Computed values

Task: estimate the HSE06 + SOC result for Ga₀.₉₃₇₅In₀.₀₆₂₅N/In₀.₂₅Al₀.₁₈₇₅Ga₀.₅₆₂₅N, pseudomorphic on GaN(0001) (remark: this method failed a lab check: barrier for holes).
Answer: valence-band offset (Ga0.9375In0.0625N minus In0.25Al0.1875Ga0.5625N) 0.00179 eV

Q: What does r²SCAN+rVV10 give for C2/c SrGa₄O₇(100) on top of Fd3̄m Si(110), coincidence cell 2?
A: The interface separation energy is 2.35 J/m^2, the shortest interatomic distance across the interface is 1.66 Å and the interface dipole (ID) is 0.372 eV.

Q: What does HSE06 + SOC give for Cd₀.₄₃₇₅Zn₀.₅₆₂₅Se/Zn₀.₈₁₂₅Cd₀.₁₂₅Mg₀.₀₆₂₅Se, pseudomorphic on Zn₀.₇₅Cd₀.₂₅Se(001)?
A: The conduction-band offset (Zn0.8125Cd0.125Mg0.0625Se minus Cd0.4375Zn0.5625Se) is 0.302 eV, the valence-band offset (Cd0.4375Zn0.5625Se minus Zn0.8125Cd0.125Mg0.0625Se) is 0.0683 eV, the computed band gap of Cd0.4375Zn0.5625Se is 1.79 eV and the computed band gap of Zn₀.₈₁₂₅Cd₀.₁₂₅Mg₀.₀₆₂₅Se is 2.16 eV.

Task: estimate the r²SCAN+rVV10 with HSE06 band edges result for R-3m AgScO2(01-12) on Pnma BaCl2(100).
Answer: valence-band offset (AgScO₂ minus BaCl₂) 1.94 eV and conduction-band offset (AgScO₂ minus BaCl₂) -0.785 eV